## Ca2NiSi2 (C2/m)
r²SCAN results
Re εr at 633 nm wavelength: 5.2
imaginary part of the dielectric constant at a wavelength of 633 nm: 14

## orthorhombic CoAsTe (#31)
r²SCAN results
Re εr at 633 nm wavelength: 20
imaginary part of the dielectric constant at a wavelength of 633 nm: 23

## HfZr2Ir2CuAl3 (Amm2)
r²SCAN results
Re εr at 633 nm wavelength: -0.52
imaginary part of the dielectric constant at a wavelength of 633 nm: 24

## AuSe2 (P21/m)
r²SCAN results
Re εr at 633 nm wavelength: 16
imaginary part of the dielectric constant at a wavelength of 633 nm: 19

## Ca2PdGa6 (C2/m)
r²SCAN results
Re εr at 633 nm wavelength: -8.2
imaginary part of the dielectric constant at a wavelength of 633 nm: 28

## tetragonal SrTaO3 (#127)
r²SCAN results
Re εr at 633 nm wavelength: -1.7
imaginary part of the dielectric constant at a wavelength of 633 nm: 0.42

## orthorhombic Ca3Au4Al4 (#71)
r²SCAN results
Re εr at 633 nm wavelength: -6.3
imaginary part of the dielectric constant at a wavelength of 633 nm: 13

## orthorhombic CaFeO3 (#74)
r2SCAN+U results
Re εr at 633 nm wavelength: 3.8
imaginary part of the dielectric constant at a wavelength of 633 nm: 4.5

## orthorhombic CaMg5 (#65)
r²SCAN results
Re εr at 633 nm wavelength: -20
imaginary part of the dielectric constant at a wavelength of 633 nm: 9.5

## tetragonal Sc5Co4Ru (#123)
r²SCAN results
Re εr at 633 nm wavelength: 5.1
imaginary part of the dielectric constant at a wavelength of 633 nm: 17

## orthorhombic SrAgAl4 (#63)
r²SCAN results
Re εr at 633 nm wavelength: -14
imaginary part of the dielectric constant at a wavelength of 633 nm: 32

## hexagonal VCrB4 (#191)
r²SCAN results
Re εr at 633 nm wavelength: -4.8
imaginary part of the dielectric constant at a wavelength of 633 nm: 22

## orthorhombic NiPdSi2 (#26)
r²SCAN results
Re εr at 633 nm wavelength: 6.7
imaginary part of the dielectric constant at a wavelength of 633 nm: 18

## monoclinic Sc4Mg5Ni2 (#10)
r²SCAN results
Re εr at 633 nm wavelength: -5.8
imaginary part of the dielectric constant at a wavelength of 633 nm: 12

## tetragonal Mg2RhGe2 (#127)
r²SCAN results
Re εr at 633 nm wavelength: 11
imaginary part of the dielectric constant at a wavelength of 633 nm: 16

## tetragonal Ta5AlP2 (#140)
r²SCAN results
Re εr at 633 nm wavelength: 2.5
imaginary part of the dielectric constant at a wavelength of 633 nm: 23

## tetragonal Mg2CuGa8 (#123)
r²SCAN results
Re εr at 633 nm wavelength: -38
imaginary part of the dielectric constant at a wavelength of 633 nm: 28

## Mg6PtAg2 (P-3m1)
r²SCAN results
Re εr at 633 nm wavelength: -24
imaginary part of the dielectric constant at a wavelength of 633 nm: 18

## tetragonal AmOCl (#129)
r²SCAN results
Re εr at 633 nm wavelength: 4.2
imaginary part of the dielectric constant at a wavelength of 633 nm: 0.15

## rhombohedral Ca3Ni6PdB2 (#166)
r²SCAN results
Re εr at 633 nm wavelength: -3.9
imaginary part of the dielectric constant at a wavelength of 633 nm: 15

## Y3Ir2Ge4 (C2/m)
r²SCAN results
Re εr at 633 nm wavelength: 6.1
imaginary part of the dielectric constant at a wavelength of 633 nm: 18

## cubic LaSc2O4 (#227)
r²SCAN results
Re εr at 633 nm wavelength: 1.5
imaginary part of the dielectric constant at a wavelength of 633 nm: 0.63

## orthorhombic LaPd2Si (#62)
r²SCAN results
Re εr at 633 nm wavelength: 0.58
imaginary part of the dielectric constant at a wavelength of 633 nm: 20

## monoclinic BaIrIn (#14)
r²SCAN results
Re εr at 633 nm wavelength: 1.4
imaginary part of the dielectric constant at a wavelength of 633 nm: 11